CsPb₄As₃ [P4/mmm, tetragonal], same cell size and shape as CsHg₄As₃; DFT-r2SCAN; average nearest-neighbor distance ⟨dNN⟩: 2.961 Å; average of the 9 shortest interatomic distances from the Pb site: 3.263 Å
zinc-blende AlP [F4̄3m, cubic], +1.5% shear, axes [110] and [001]; DFT-PBEsol; average nearest-neighbor distance ⟨dNN⟩: 2.365 Å; minimum distance from P to its nearest neighbors: 2.365 Å; longest P–X distance (X = first-shell neighbor): 2.378 Å
Cd₂SnBr₆, sheet, same cell size and shape as Mg₂SnBr₆; DFT-PBE; average nearest-neighbor distance ⟨dNN⟩: 2.828 Å; thickness between the outermost atoms: 3.476 Å; average of the 6 shortest interatomic distances from the Cd site: 2.810 Å
Cu5Sn3 [P-6m2], on the lattice of Cu5Co3; DFT-PBE; average nearest-neighbor distance ⟨dNN⟩: 2.324 Å; average distance from the Sn site to the atoms in its nearest-neighbour shell: 2.576 Å
GaAlO₃ [Cm, monoclinic], +1.5% equibiaxial strain in (100), other strain components zero; DFT-PBEsol; average nearest-neighbor distance ⟨dNN⟩: 1.842 Å; minimum distance from O to its nearest neighbors: 1.794 Å; longest O–X distance (X = first-shell neighbor): 2.080 Å
MgZn₂SeTe₂ [Imm2, orthorhombic], -2.4% equibiaxial strain in (001), other strain components zero; DFT-PBEsol; average nearest-neighbor distance ⟨dNN⟩: 2.532 Å; minimum distance from Te to its nearest neighbors: 2.578 Å; longest Te–X distance (X = first-shell neighbor): 2.714 Å
Sr2IrPdO6 [I4/m]; DFT-PBE; average nearest-neighbor distance ⟨dNN⟩: 2.103 Å; lattice parameter along the a axis: 5.402 Å
GeSi4C4Sn [P3m1], +2% biaxial strain in the (10-10) plane, other dimensions held; DFT-r2SCAN; average nearest-neighbor distance ⟨dNN⟩: 1.960 Å; minimum distance from C to its nearest neighbors: 1.882 Å; longest C–X distance (X = first-shell neighbor): 2.119 Å
MgCu2-type ZrFe₂, uniaxial [110] strain of -2.25%, laterally clamped; DFT-PBEsol; average nearest-neighbor distance ⟨dNN⟩: 2.554 Å; minimum distance from Zr to its nearest neighbors: 2.827 Å; longest Zr–X distance (X = first-shell neighbor): 2.997 Å
LiFeS2O8 [C2/m], +1.5% biaxial strain in the (100) plane, other dimensions held; DFT-PBEsol; average nearest-neighbor distance ⟨dNN⟩: 1.559 Å; minimum distance from S to its nearest neighbors: 1.449 Å; longest S–X distance (X = first-shell neighbor): 1.507 Å
TiNbO4 [I-4m2], +4.5% uniaxial strain along [001], other dimensions held; DFT-PBEsol; average nearest-neighbor distance ⟨dNN⟩: 2.004 Å; minimum distance from Nb to its nearest neighbors: 2.001 Å; longest Nb–X distance (X = first-shell neighbor): 2.030 Å
Sn2SSe [R-3m], on the lattice of Ge2SSe; DFT-PBEsol; average nearest-neighbor distance ⟨dNN⟩: 2.703 Å; average of the 6 shortest interatomic distances from the Sn site: 2.726 Å
In₆P₄SbAs [C2, monoclinic], +5.4% shear, axes [100] and [010]; DFT-PBE; average nearest-neighbor distance ⟨dNN⟩: 2.606 Å; minimum distance from P to its nearest neighbors: 2.572 Å; longest P–X distance (X = first-shell neighbor): 2.634 Å
Nb₃TaN₄ [Pm3̄m, cubic], same cell size and shape as Nb₃VN₄; DFT-PBE; average nearest-neighbor distance ⟨dNN⟩: 2.184 Å; average of the 6 shortest interatomic distances from the Ta site: 2.184 Å
KInS2 [R-3m], on the lattice of KLuS2; DFT-PBE; average nearest-neighbor distance ⟨dNN⟩: 2.831 Å; average of the 6 shortest interatomic distances from the In site: 2.704 Å
TiPdSi₂ [Pmc2₁, orthorhombic], +3% equibiaxial strain in (001), other strain components zero; DFT-PBEsol; average nearest-neighbor distance ⟨dNN⟩: 2.501 Å; minimum distance from Si to its nearest neighbors: 2.494 Å; longest Si–X distance (X = first-shell neighbor): 2.895 Å
Ga2NP [P-6m2], on the lattice of Al2NP; PBE+D3(BJ); average nearest-neighbor distance ⟨dNN⟩: 2.108 Å; average of the 3 shortest interatomic distances from the Ga site: 2.108 Å
SnGeTe₄, sheet; DFT-PBEsol; average nearest-neighbor distance ⟨dNN⟩: 2.823 Å; thickness between the outermost atoms: 3.557 Å; lattice parameter along the a axis: 3.886 Å; lattice parameter b: 6.815 Å; average of the 3 shortest interatomic distances from the Te site: 2.857 Å
wurtzite ZnSe [P6₃mc, hexagonal], uniaxial [0001] strain of +1%, laterally clamped; DFT-PBEsol; average nearest-neighbor distance ⟨dNN⟩: 2.444 Å; minimum distance from Se to its nearest neighbors: 2.444 Å; longest Se–X distance (X = first-shell neighbor): 2.456 Å
SnPbSSe, sheet; DFT (LDA); average nearest-neighbor distance ⟨dNN⟩: 2.647 Å; thickness between the outermost atoms: 2.741 Å; lattice parameter along the a axis: 4.154 Å; average of the 3 shortest interatomic distances from the Pb site: 2.874 Å
Na₂LiSe₃ [Cmcm, orthorhombic], same cell size and shape as Na₂LiS₃; DFT-PBEsol; average nearest-neighbor distance ⟨dNN⟩: 2.670 Å; average distance from the Se site to the atoms in its nearest-neighbour shell: 2.579 Å
CuInSTe [I212121], +3.6% shear strain between [100] and [010]; DFT-PBE; average nearest-neighbor distance ⟨dNN⟩: 2.469 Å; minimum distance from Te to its nearest neighbors: 2.629 Å; longest Te–X distance (X = first-shell neighbor): 2.810 Å
zinc-blende GeC [F-43m], +3% biaxial strain in the (001) plane, other dimensions held; DFT-PBEsol; average nearest-neighbor distance ⟨dNN⟩: 2.016 Å; minimum distance from Ge to its nearest neighbors: 2.016 Å; longest Ge–X distance (X = first-shell neighbor): 2.016 Å
Sr₃Hf₃Al₂C₂ [P4̄m2, tetragonal], same cell size and shape as Ba₃Hf₃Al₂C₂; DFT-PBE; average nearest-neighbor distance ⟨dNN⟩: 2.610 Å; average distance from the Sr site to the atoms in its nearest-neighbour shell: 3.144 Å